Simulation summary

We ran r2SCAN on Ga2Pd4ZrSc (P-6m2) and found that its electrons per atom (filled shells, Sc 3d) is 1.6, its band centre from the Fermi level (filled shells, Sc 3d) is -2.21 eV, its electrons per atom (filled shells, Zr 4d) is 2.8, its band centre from the Fermi level (filled shells, Zr 4d) is -2.51 eV, its electrons per atom (filled shells, Pd 4d) is 9.2 and its band centre from the Fermi level (filled shells, Pd 4d) is -3.65 eV.
We ran r2SCAN on In4Zn3MgLa2 (P-4m2) and found that its electrons per atom (filled shells, La 5d) is 2.3, its band centre from the Fermi level (filled shells, La 5d) is -1.88 eV, its electrons per atom (filled shells, La 4f) is 0.1, its band centre from the Fermi level (filled shells, La 4f) is -1.25 eV, its electrons per atom (filled shells, Zn 3d) is 9.9 and its band centre from the Fermi level (filled shells, Zn 3d) is -7.49 eV.
When InGa4 (Fmmm) is calculated with r2SCAN, the electrons per atom (filled shells, Ga 4p) is 1.8 and the band centre from the Fermi level (filled shells, Ga 4p) is -4.19 eV.
We ran r2SCAN on Rh3RuLa2Sb4 (P-4m2) and found that its electrons per atom (filled shells, La 5d) is 2.2, its band centre from the Fermi level (filled shells, La 5d) is -2.50 eV, its electrons per atom (filled shells, La 4f) is 0.2, its band centre from the Fermi level (filled shells, La 4f) is -1.80 eV, its electrons per atom (filled shells, Ru 4d) is 7.5 and its band centre from the Fermi level (filled shells, Ru 4d) is -2.20 eV.
We ran r2SCAN on In3PtPu3Ge2 (P-62m) and found that its electrons per atom (filled shells, In 5s) is 0.9, its band centre from the Fermi level (filled shells, In 5s) is -6.25 eV, its electrons per atom (filled shells, In 5p) is 1.9, its band centre from the Fermi level (filled shells, In 5p) is -3.39 eV, its electrons per atom (filled shells, Ge 4s) is 1.2 and its band centre from the Fermi level (filled shells, Ge 4s) is -8.73 eV.
We ran r2SCAN on SnZrSrRaO6 (F-43m) and found that its electrons per atom (filled shells, O 2p) is 5.1 and its band centre from the valence band top (filled shells, O 2p) is -1.70 eV.
When NiCoSb (P4/nmm) is calculated with r2SCAN, the electrons per atom (filled shells, Ni 3d) is 8.9, the band centre from the Fermi level (filled shells, Ni 3d) is -2.03 eV, the electrons per atom (filled shells, Co 3d) is 7.8, the band centre from the Fermi level (filled shells, Co 3d) is -2.34 eV, the electrons per atom (filled shells, Sb 5s) is 1.7 and the band centre from the Fermi level (filled shells, Sb 5s) is -10.04 eV.
When C3H5N5O3Zn (Cc) is calculated with r2SCAN+rVV10, the electrons per atom (filled shells, Zn 3d) is 10, the band centre from the valence band top (filled shells, Zn 3d) is -4.47 eV, the electrons per atom (filled shells, C 2p) is 1.7, the band centre from the valence band top (filled shells, C 2p) is -6.30 eV, the electrons per atom (filled shells, O 2p) is 4.7 and the band centre from the valence band top (filled shells, O 2p) is -2.46 eV.
We ran r2SCAN on CuPdMn2N (P4/mmm) and found that its electrons per atom (filled shells, N 2p) is 4.5 and its band centre from the Fermi level (filled shells, N 2p) is -6.13 eV.
We ran r2SCAN on La5Sn2Ge2 (Cmce) and found that its electrons per atom (filled shells, La 5d) is 2.0, its band centre from the Fermi level (filled shells, La 5d) is -1.80 eV, its electrons per atom (filled shells, La 4f) is 0.1, its band centre from the Fermi level (filled shells, La 4f) is -1.18 eV, its electrons per atom (filled shells, Sn 5s) is 1.4 and its band centre from the Fermi level (filled shells, Sn 5s) is -6.82 eV.
When Cs6H2Br3Cl (C2/m) is calculated with r2SCAN+rVV10, the electrons per atom (filled shells, Cl 3p) is 5.8 and the band centre from the valence band top (filled shells, Cl 3p) is -2.54 eV.
We ran r2SCAN on Sn2GaMgBa (I-4m2) and found that its electrons per atom (filled shells, Sn 5s) is 1.5, its band centre from the Fermi level (filled shells, Sn 5s) is -7.35 eV, its electrons per atom (filled shells, Sn 5p) is 3.4 and its band centre from the Fermi level (filled shells, Sn 5p) is -2.50 eV.
When Ti6CuGa5 (Cmmm) is calculated with r2SCAN, the electrons per atom (filled shells, Ti 3d) is 3.0, the band centre from the Fermi level (filled shells, Ti 3d) is -1.56 eV, the electrons per atom (filled shells, Cu 3d) is 9.6, the band centre from the Fermi level (filled shells, Cu 3d) is -3.37 eV, the electrons per atom (filled shells, Ga 4s) is 1.1 and the band centre from the Fermi level (filled shells, Ga 4s) is -6.95 eV.
We ran r2SCAN+rVV10 on Ga3Se4 (P-43m) and found that its electrons per atom (filled shells, Ga 4s) is 1.2, its band centre from the Fermi level (filled shells, Ga 4s) is -8.26 eV, its electrons per atom (filled shells, Ga 4p) is 1.6, its electrons per atom (filled shells, Se 4p) is 4.3 and its band centre from the Fermi level (filled shells, Se 4p) is -4.84 eV.
We ran r2SCAN on HgRb4F6 (R-3c) and found that its electrons per atom (filled shells, Rb 4p) is 6.0, its band centre from the valence band top (filled shells, Rb 4p) is -8.09 eV, its electrons per atom (filled shells, Hg 5d) is 9.9, its band centre from the valence band top (filled shells, Hg 5d) is -3.86 eV, its electrons per atom (filled shells, F 2p) is 5.8 and its band centre from the valence band top (filled shells, F 2p) is -1.51 eV.
We ran r2SCAN on Pd7Mn (Cmmm) and found that its electrons per atom (filled shells, Mn 3d) is 5.4, its band centre from the Fermi level (filled shells, Mn 3d) is -2.80 eV, its electrons per atom (filled shells, Pd 4d) is 9.3 and its band centre from the Fermi level (filled shells, Pd 4d) is -2.59 eV.